DFT results

When the etch step *TaCl2 + *Cl → TaCl3(g) (the Ta is an adatom, and takes Cl from the terrace) on Ta(110) with a terrace Cl coverage of 0.8 nm⁻² (1.23 nm² supercell) is calculated with r2SCAN+rVV10 (remark: the saddle may be that of another motion), the tantalum-chlorine distance in the transition-state geometry, for the bond that forms is 2.68 Å, the length of the shortest of 3 scissile Ta-Cl bonds in the transition-state geometry is 2.57 Å, the Ta–Cl separation at the saddle point (longest of 3 bonds broken in the reaction) is 2.70 Å and the minimum possible magnitude of the TS imaginary frequency is 45 1/cm.